{"formula": "InNS2Th", "sg": "P4/nmm, no. 129", "xc": "HSE", "calculated minimum vertical gap between the valence and conduction bands [eV]": 1.29, "calculated band gap including spin-orbit coupling [eV]": 1.17, "calculated direct gap E_g,dir with spin-orbit coupling included [eV]": 1.18}
{"formula": "PbGe4O9", "sg": "P321", "xc": "HSE", "calculated minimum vertical gap between the valence and conduction bands [eV]": 5.14, "calculated band gap including spin-orbit coupling [eV]": 4.72, "calculated direct gap E_g,dir with spin-orbit coupling included [eV]": 4.75}
{"formula": "C6H15N3O10P2", "sg": "P2_1, no. 4", "xc": "HSE", "calculated minimum vertical gap between the valence and conduction bands [eV]": 5.98, "calculated band gap including spin-orbit coupling [eV]": 5.98}
{"formula": "Ca2NO3P", "sg": "Pnma, no. 62", "xc": "GW (G₀W₀@r2SCAN)", "calculated minimum vertical gap between the valence and conduction bands [eV]": 6.57, "quasiparticle weight at the valence band maximum": 0.80, "Z(CBM)": 0.85}
{"formula": "Ca2O9PbSi3", "sg": "P-1, no. 2", "xc": "HSE", "calculated minimum vertical gap between the valence and conduction bands [eV]": 5.78, "calculated band gap including spin-orbit coupling [eV]": 5.44, "calculated direct gap E_g,dir with spin-orbit coupling included [eV]": 5.44}
{"formula": "calcium aluminum oxide CaAl2O4", "sg": "P2_1, no. 4", "xc": "HSE", "calculated minimum vertical gap between the valence and conduction bands [eV]": 6.12, "calculated band gap including spin-orbit coupling [eV]": 6.01}
{"formula": "Br6GeInSc", "sg": "P312, no. 149", "xc": "r2SCAN+rVV10", "calculated minimum vertical gap between the valence and conduction bands [eV]": 2.39}
{"formula": "C15H13FN2O3", "sg": "P-1, no. 2", "xc": "HSE", "calculated minimum vertical gap between the valence and conduction bands [eV]": 4.01, "calculated band gap including spin-orbit coupling [eV]": 3.96}